Simulation summary

r²SCAN predicts that trigonal TiWN (No. 157) (+2.4% biaxial strain parallel to (0001), zero out-of-plane strain) has a density of states within about 0.2 eV of the Fermi level of 0.430 states/eV per atom. GGA-PBE gives Cd3NiS4 (Amm2) a calculated band gap of 0.00 eV. GGA-PBE gives MgZnSe2 (R3m) an energy of formation of -0.97 eV per atom. r²SCAN+D4 predicts that an isolated sheet of ordered InSe₀.₅S₀.₅ (remark: doubtful) has an ionization potential of 6.56 eV. PET-OMat-S (machine-learned potential) gives orthorhombic InGaPBi (No. 25) a lowest optical phonon at the zone centre (negative if imaginary) of 44.98 cm⁻¹. PBE0 gives rhombohedral Lu₄Ti₃O₁₂ (No. 148) (-1% isotropic strain within the (0001) plane) a calculated band gap of 5.19 eV. LDA gives an isolated sheet of HfSSe (+1.6% uniaxial strain along the shortest lattice vector) an electron affinity of 5.30 eV. GGA-PBE predicts that WMo6 (Fmmm) (+2.25% biaxial strain in the (001) plane, other dimensions held) has a density of states within about 0.2 eV of the Fermi level of 0.572 states/eV per atom. GGA-PBE gives Mn3Fe3O8 (R-3m) (remark: not the ground state) a density of states within about 0.4 eV of the Fermi level of 0.855 states/eV per atom, a spin polarisation near the Fermi level of -16.94 % and a largest spin moment on one atom of 3.687 μB. GGA-PBEsol predicts that monoclinic Fe₃NiP₄ (No. 6) (+3% axial strain in the [100] direction) has a lattice constant a of 5.137 Å, a lattice constant b of 3.179 Å, a lattice constant c of 5.544 Å, a density of 6.422 g/cm³, a mean distance to the nearest neighbour of 2.210 Å and a shortest distance from Ni to its first shell of neighbours of 2.228 Å. r²SCAN gives tetragonal PaBr₄ (No. 141) a largest spin moment on one atom of 0.969 μB. GGA-PBEsol predicts that δ1-MoN (-3% isotropic strain within the (10-10) plane) has a lowest optical phonon at the zone centre (negative if imaginary) of 529.5 cm⁻¹. GGA-PBE gives orthorhombic BaAg₂SnSe₄ (No. 23) a longest distance from Ag to its first shell of neighbours of 2.565 Å. PET-OMAD-S (machine-learned potential) gives Na2PtH4 (I4/mmm) (-3% biaxial strain in the (100) plane) an energy relative to the unstrained cell of 3.964 meV/atom and a mean in-plane stress, positive in tension of -1.758 GPa. GGA-PBE gives orthorhombic Al₂B₃N₄P (No. 44) a lowest optical phonon at the zone centre (negative if imaginary) of 208.8 cm⁻¹. GGA-PBEsol predicts that LiBaP (P-6m2) has a volume of 24.7 Å³ per atom. LDA predicts that monoclinic ordered ScTa₀.₅Nb₀.₅O₄ (No. 3) (+6.75% shear deformation between [010] and [100]) (remark: doubtful) has a hole mass (harmonic mean over directions) of 3.299 m_e. r²SCAN predicts that orthorhombic CoVNb₂O₈ (No. 35) has a largest spin moment on one atom of 1.030 μB. r²SCAN gives rhombohedral K₃Cu₃As₂ (No. 166) (+3% isotropic strain within the (0001) plane) a mean electron mass of 0.44 electron masses. PET-OMat-S (machine-learned potential) predicts that Mn2Co4GeSb (R-3m) (-1% biaxial strain in the (0001) plane) has an energy relative to the unstrained cell of 2.875 meV/atom and a mean in-plane stress, positive in tension of -3.666 GPa. r²SCAN gives cubic V₄CN₃ (No. 221) (-3.6% axial strain in the [001] direction) a density of states within about 0.2 eV of the Fermi level of 0.718 states/eV per atom and a uniaxial stress, positive in tension of -27.30 GPa. rigid-ion Morse (force field) predicts that MgZnO2 (P3m1) (-3% uniaxial strain along [0001], other dimensions held) has a lowest optical phonon at the zone centre (negative if imaginary) of 144.2 cm⁻¹. GGA-PBE predicts that monoclinic IrPtPd₂Si₄ (No. 6) has a density of 9.864 g/cm³, a mean distance to the nearest neighbour of 2.434 Å, a lattice constant a of 5.583 Å, a lattice constant b of 3.530 Å, a lattice constant c of 6.087 Å and a β of the conventional cell of 90.50 °. GGA-PBEsol predicts that trigonal Zn₆S₂Se₃Te (No. 156) has a volume of 22.1 Å³ per atom.